Computed values

Task: estimate the LAK on r²SCAN geometries result for an O atom (bonded to 1 In, 1 Ga and 1 Zn; 2.44 Å from the defect) at interstitial H (charge -1; as H on metal; nearest metals Ga at 1.6 Å, Ga at 1.8 Å, Ga at 2.8 Å, In at 3.0 Å and Ga at 3.2 Å) in amorphous In-Ga-Zn oxide (In:Ga:Zn = 1:2:1) (remark: such values missed their lab check; a learned potential made the glass; usually not the lowest form at this charge).
Answer: ¹⁷O quadrupole coupling constant (C_Q) 5.29 MHz

Task: estimate the LAK on r²SCAN geometries result for an O atom (bonded to 2 Ga and 1 Zn; 3.04 Å from the defect) at an O vacancy with one H 2.1 Å away (charge -1; as H on metal; the missing O was bonded to 3 Ga; the metals nearest to the vacant site are Ga at 1.5 Å, Ga at 1.7 Å, Ga at 2.5 Å, Ga at 3.5 Å and Zn at 3.5 Å) in amorphous Ga-Zn-O with Ga:Zn = 5:1 (remark: such values missed their lab check; a learned potential made the glass; metals trap two of the electrons).
Answer: ¹⁷O quadrupole coupling constant (C_Q) 4.29 MHz

Task: estimate the LAK on r²SCAN geometries result for an O atom (bonded to 2 In and 2 Ga; 2.68 Å from the defect) at an O vacancy holding one H (charge -1; as H on metal; the missing O was bonded to 3 Ga; nearest metals Ga at 1.9 Å, Ga at 2.2 Å, Ga at 2.5 Å, Ga at 2.5 Å and Ga at 2.9 Å) in amorphous In-Ga-O with In:Ga = 1:2 (remark: such values missed their lab check; a learned potential made the glass; metals trap two of the electrons, and in HSE06 such forms are almost never as stable as charge +1; includes a lasting rearrangement of the glass).
Answer: ¹⁷O quadrupole coupling constant (C_Q) -1.77 MHz

Q: What does DFT-r2SCAN give for an O atom (bonded to 3 Ga; 2.81 Å from the defect) at an O vacancy holding one H (charge +1; as H on metal; the missing O was bonded to 3 Ga; nearest metals Ga at 1.5 Å, Ga at 1.9 Å, Ga at 3.4 Å, Ga at 3.6 Å and Ga at 3.6 Å) in amorphous In-Ga-O with In:Ga = 1:5 (remark: such values missed their lab check; a learned potential made the glass; includes a lasting rearrangement of the glass)?
A: The ¹⁷O quadrupole coupling constant (C_Q) is 6.11 MHz and the η<sub>Q</sub> is 0.05.

Q: What does DFT-r2SCAN give for an O atom (bonded to 2 Ga and 1 Zn at 1.84 to 2.14 Å) in amorphous Ga-Zn-O with Ga:Zn = 2:1 (undefected host, quenched structure no. 5) (remark: such values missed their lab check; a learned potential made the glass)?
A: The ¹⁷O quadrupole coupling constant (C_Q) is 4.46 MHz and the η<sub>Q</sub> is 0.18.

Q: What does DFT-r2SCAN give for an O atom (bonded to 3 In and 1 Ga; 3.41 Å from the defect) at interstitial H (charge +1; as a hydroxyl; nearest metals Ga at 2.3 Å, In at 2.4 Å, Ga at 2.6 Å, In at 3.0 Å and In at 3.4 Å) in amorphous In-Ga-O with In:Ga = 2:1 (remark: such values missed their lab check; a learned potential made the glass)?
A: The ¹⁷O quadrupole coupling constant (C_Q) is -3.73 MHz and the η<sub>Q</sub> is 0.66.

Task: estimate the HSE06 on r²SCAN geometries result for an O atom (bonded to 1 Ga and 3 Zn; to 1 Ga and 2 Zn without the defect; 3.13 Å from the defect) at an O vacancy with one H 2.3 Å away (charge -1; as H on metal; the missing O was bonded to 2 Ga and 1 Zn; the metals nearest to the vacant site are Ga at 1.6 Å, Ga at 1.8 Å, Zn at 2.5 Å, Zn at 2.9 Å and Zn at 3.3 Å) in amorphous Ga-Zn oxide (Ga:Zn = 1:5) (remark: such values missed their lab check; a learned potential made the glass; metals trap two of the electrons, and in HSE06 such forms are almost never as stable as charge +1).
Answer: ¹⁷O quadrupole coupling constant (C_Q) 4.05 MHz

Task: estimate the DFT-r2SCAN result for an O atom (bonded to 3 In and 1 Ga at 1.89 to 2.30 Å) in amorphous In-Ga-O with In:Ga = 1:1 (undefected host, quenched structure no. 5) (remark: such values missed their lab check; a learned potential made the glass).
Answer: ¹⁷O quadrupole coupling constant (C_Q) 2.30 MHz and η<sub>Q</sub> 0.25

Q: What does HSE06 on r²SCAN geometries give for an O atom (bonded to 3 Ga at 1.83 to 1.99 Å) in amorphous Ga<sub>2</sub>O<sub>3</sub> (a-Ga<sub>2</sub>O<sub>3</sub>) (undefected host, quenched structure no. 7) (remark: such values missed their lab check; a learned potential made the glass)?
A: The ¹⁷O quadrupole coupling constant (C_Q) is 6.21 MHz.

Task: estimate the HSE06 on r²SCAN geometries result for an O atom (bonded to 1 In and 3 Zn at 2.01 to 2.21 Å) in amorphous In-Zn oxide (In:Zn = 1:2) (defect-free, quenched sample 7) (remark: such values missed their lab check; a learned potential made the glass).
Answer: ¹⁷O quadrupole coupling constant (C_Q) 3.38 MHz

Task: estimate the LAK on r²SCAN geometries result for an O atom (bonded to 2 In and 1 Zn; 3.21 Å from the defect) at interstitial H (charge +1; as a hydroxyl; nearest metals Zn at 2.2 Å, In at 2.6 Å, In at 2.7 Å, In at 2.7 Å and In at 2.9 Å) in amorphous In-Zn-O with In:Zn = 1:1 (remark: such values missed their lab check; a learned potential made the glass).
Answer: ¹⁷O quadrupole coupling constant (C_Q) 2.47 MHz

Q: What does HSE06 on r²SCAN geometries give for an O atom (bonded to 3 In and 1 Zn at 2.09 to 2.49 Å) in a-In–Ga–Zn–O with cation ratio In:Ga:Zn = 2:1:2 (undefected host, quenched structure no. 6) (remark: such values missed their lab check; a learned potential made the glass)?
A: The ¹⁷O quadrupole coupling constant (C_Q) is 4.99 MHz.